Calculated properties

According to RS-DDH, K2SiCl6 [Fm-3m] (on the lattice of Rb2SiCl6) has a calculated lowest direct band-gap energy E_dir of 6.487 eV.
According to PET-OMAD-S+D3(BJ) (machine-learned potential), CaHgZnS3 [P3m1] (remark: without LO-TO splitting) has a highest optical phonon frequency at Γ of 351 cm-1.
According to SevenNet-l3i5 (machine-learned potential), TaPt3 [Pm-3m] has a bulk modulus B of 276 GPa.
According to rev-vdW-DF2, TlTeS [P1] (+2.25% (001) biaxial strain, out-of-plane dimension fixed) has a ΔE vs. the undeformed cell of 4.002 meV/atom and a direction-averaged in-plane stress σ_ip (positive for tension) of 0.829 GPa.